P21/m Ir4Si5(001) on R3m InSe(0001); r2SCAN+rVV10; minimum distance across the interface d$_{min}$ 2.39 Å; interface dipole barrier 0.08 eV